Computed values

Crystal  Space group  System  Functional  ΔE_sub [eV]
half-Heusler TiPtGe  F-43m  Pd substituting for Ge, 1 in 8  r²SCAN  2.56